Simulation summary

We ran mBEEF on P-site S in Ti4CP2N (space group P-3m1, no. 164) (substituted fraction x = 1/8) and found that its electronic DOS in a window of about ±0.4 eV centered on the Fermi energy is 0.370 states/eV per atom.

When Pd5Cu5B2 (space group F-43m, no. 216) is calculated with HISS, the electronic DOS in a window of about ±0.4 eV centered on the Fermi energy is 0.208 states/eV per atom.

We ran SOGGA on a neutral Ta vacancy (next to 12 Ta and 2 Zn) in Ta8Zn (space group I4/mmm, no. 139) (supercell of 27 atoms) and found that its electronic DOS in a window of about ±0.4 eV centered on the Fermi energy is 1.041 states/eV per atom.

We ran DFT (r2SCAN) on neutral Ga on the Pd site in MgPd2Ga (space group P4/mmm, no. 123) (supercell of 32 atoms) and found that its electronic DOS in a window of about ±0.4 eV centered on the Fermi energy is 0.350 states/eV per atom.

We ran DFT (r2SCAN) on Sn-site Al (4-fold site) in SrMg2Sn2 (space group Cmme, no. 67) (substituted fraction x = 1/12) and found that its electronic DOS in a window of about ±0.4 eV centered on the Fermi energy is 0.199 states/eV per atom.

We ran r2SCAN+rVV10 on Mg-site Ag (site 2 of 3) in Mg5RhCu4 (space group P4/mmm, no. 123) (substituted fraction x = 1/20) and found that its electronic DOS in a window of about ±0.4 eV centered on the Fermi energy is 0.289 states/eV per atom.

When Al-site Cd (next to 6 Al and 6 V) in V2Al3 (space group P4/m, no. 83) (substituted fraction x = 1/18) is calculated with mBEEF, the electronic DOS in a window of about ±0.4 eV centered on the Fermi energy is 0.635 states/eV per atom.

We ran TASK on neutral Ga on the Ca site in Ca2ZnGa7 (space group P-4m2, no. 115) (supercell of 30 atoms) and found that its electronic DOS in a window of about ±0.4 eV centered on the Fermi energy is 0.213 states/eV per atom.

When neutral Sc on the Ru site in K2ScRuO6 (space group Fm-3m, no. 225) (supercell of 40 atoms) is calculated with DFT-PBEsol, the electronic DOS in a window of about ±0.4 eV centered on the Fermi energy is 0.519 states/eV per atom.

We ran r2SCAN+D3(BJ) on Ni5SiSe2 (space group I4/mmm) and found that its electronic DOS in a window of about ±0.4 eV centered on the Fermi energy is 0.541 states/eV per atom.

When LaBiRu2O6 (space group R3, no. 146) is calculated with optB88-vdW, the electronic DOS in a window of about ±0.4 eV centered on the Fermi energy is 0.754 states/eV per atom.

We ran MS0 on a neutral Se vacancy (site 3 of 4) in TiPt3Se8 (space group P-3m1, no. 164) (supercell of 36 atoms) and found that its electronic DOS in a window of about ±0.4 eV centered on the Fermi energy is 0.266 states/eV per atom.